| Crystal | Space group | Functional | Result |
|---|---|---|---|
| triclinic C10H13AgO2S2 | P-1 | r²SCAN+rVV10 | mean net atomic charge of Ag from Bader analysis 0.54 e; mean net atomic charge of H from Bader analysis 0.07 e; mean net atomic charge of C from Bader analysis 0.09 e; mean net atomic charge of O from Bader analysis -1.25 e; mean net atomic charge of S from Bader analysis 0.03 e |
| monoclinic C13H8Cl2O | C2/c | r²SCAN+rVV10 | mean net atomic charge of C from Bader analysis 0.07 e; mean net atomic charge of H from Bader analysis 0.09 e; mean net atomic charge of O from Bader analysis -1.18 e; mean net atomic charge of Cl from Bader analysis -0.24 e |
| Rb3TlF6 | I4/mmm | DFT-r2SCAN | mean net atomic charge of Rb from Bader analysis 0.92 e; mean net atomic charge of Tl from Bader analysis 1.90 e; mean net atomic charge of F from Bader analysis -0.78 e |
| monoclinic C36H38N4O2 | C2 | r²SCAN+rVV10 | mean net atomic charge of C from Bader analysis 0.15 e; mean net atomic charge of H from Bader analysis 0.06 e; mean net atomic charge of O from Bader analysis -1.12 e; mean net atomic charge of N from Bader analysis -1.31 e |
| orthorhombic Br3KMn | Pnma | r²SCAN+U+rVV10 | mean net atomic charge of K from Bader analysis 0.85 e; mean net atomic charge of Mn from Bader analysis 1.36 e; mean net atomic charge of Br from Bader analysis -0.74 e |
| suolunite (Ca2Si2O5(OH)2·H2O) | Fdd2 | DFT-r2SCAN | mean net atomic charge of Ca from Bader analysis 1.65 e; mean net atomic charge of H from Bader analysis 0.64 e; mean net atomic charge of Si from Bader analysis 3.31 e; mean net atomic charge of O from Bader analysis -1.56 e |
| Hf3Zr2Sn2 | C2/m | DFT-r2SCAN | mean net atomic charge of Hf from Bader analysis 0.41 e; mean net atomic charge of Zr from Bader analysis 0.79 e; mean net atomic charge of Sn from Bader analysis -1.40 e |
| Cs2TlNiOF5 | I4mm | r²SCAN+U | mean net atomic charge of Cs from Bader analysis 0.90 e; mean net atomic charge of Tl from Bader analysis 1.73 e; mean net atomic charge of Ni from Bader analysis 1.48 e; mean net atomic charge of O from Bader analysis -1.13 e; mean net atomic charge of F from Bader analysis -0.78 e |
| uklonskovite (NaMg(SO4)F·2H2O) | - | DFT-r2SCAN | mean net atomic charge of Na from Bader analysis 0.91 e; mean net atomic charge of Mg from Bader analysis 1.78 e; mean net atomic charge of H from Bader analysis 0.63 e; mean net atomic charge of S from Bader analysis 4.07 e; mean net atomic charge of O from Bader analysis -1.40 e; mean net atomic charge of F from Bader analysis -0.90 e |
| triclinic GaPd4Pt2 | P1 | DFT-r2SCAN | mean net atomic charge of Pd from Bader analysis -0.06 e; mean net atomic charge of Pt from Bader analysis -0.27 e; mean net atomic charge of Ga from Bader analysis 0.80 e |
| SrGa2Te2Se2 | Cccm | r²SCAN+rVV10 | mean net atomic charge of Sr from Bader analysis 1.53 e; mean net atomic charge of Ga from Bader analysis 0.90 e; mean net atomic charge of Te from Bader analysis -0.74 e; mean net atomic charge of Se from Bader analysis -0.93 e |
| orthorhombic Co5Ga4La2 | Fmmm | DFT-r2SCAN | mean net atomic charge of La from Bader analysis 1.49 e; mean net atomic charge of Co from Bader analysis -0.42 e; mean net atomic charge of Ga from Bader analysis -0.23 e |
| tetragonal Ni2Sc3Zn | P4/mmm | DFT-r2SCAN | mean net atomic charge of Sc from Bader analysis 1.47 e; mean net atomic charge of Ni from Bader analysis -1.59 e; mean net atomic charge of Zn from Bader analysis -1.23 e |
| monoclinic AgEuS3Sc | C2/m | DFT-r2SCAN | mean net atomic charge of Ag from Bader analysis 0.36 e; mean net atomic charge of Eu from Bader analysis 1.54 e; mean net atomic charge of Sc from Bader analysis 1.87 e; mean net atomic charge of S from Bader analysis -1.26 e |
| HfTi5C4 | C2/m | DFT-r2SCAN | mean net atomic charge of Hf from Bader analysis 1.95 e; mean net atomic charge of Ti from Bader analysis 1.30 e; mean net atomic charge of C from Bader analysis -2.11 e |
| triclinic CuMnO14P4Ra2 | P1 | r²SCAN+U | mean net atomic charge of Ra from Bader analysis 1.74 e; mean net atomic charge of Cu from Bader analysis 1.30 e; mean net atomic charge of Mn from Bader analysis 1.59 e; mean net atomic charge of P from Bader analysis 3.86 e; mean net atomic charge of O from Bader analysis -1.56 e |